Calculated properties

r2SCAN+rVV10 predicts that RbIn3 in P4/nmm has a formation energy from the elements of -0.22 eV atom⁻¹.
HSE06+D3 predicts that AgHg3Te3I in #8 has a computed energy band gap of 0.50 eV.
HSE06 hybrid DFT predicts that lithium antimonate in #161 has a formation energy from the elements of -1.68 eV atom⁻¹.
HSE06 hybrid DFT predicts that TlYSe2 in #166 has a computed minimum direct band gap of 2.58 eV.